Computed values

Compound  Symmetry  System  Method  Result
CoNbB₄  Cmmm  -  PBEsol  volume 8.2 Å³/atom
Cu3Co4AuO8  P-6m2  -  r²SCAN+U  bulk modulus 205 GPa
SrBe4ZrO7  P63mc  (11-20) surface  r2SCAN  ionization potential 7.07 eV
Ag₃AsSe₄  I4̄2m  -  r2SCAN  formation energy -0.10 eV/atom
InSi₂P  Pmn2₁  -  a learned potential, harmonic, on a structure that the potential relaxed and DFT didn't  lowest optical phonon at Γ (negative if imaginary) by a learned potential 63 cm⁻¹; highest phonon at Γ without the LO shift by a learned potential 507 cm⁻¹; lowest phonon among the waves that double the cell (negative if imaginary) by a learned potential 51 cm⁻¹; most imaginary phonon (negative, or 0 if there is none) by a learned potential 0 cm⁻¹; top of the phonon spectrum by a learned potential 508 cm⁻¹; mean phonon frequency by a learned potential 276 cm⁻¹
RbBaIn2(PO4)3  P213  -  HSE06  magnetic moment 0.00 μB/atom
GaSi₂PO₂N₄  P2₁  -  r2SCAN  lattice thermal conductivity in its best direction at 300 K by the Boltzmann equation in r2SCAN 43.70 W/(m K)
LiBe2BO4  I-4  (102) surface  r2SCAN  surface energy 1.12 J/m2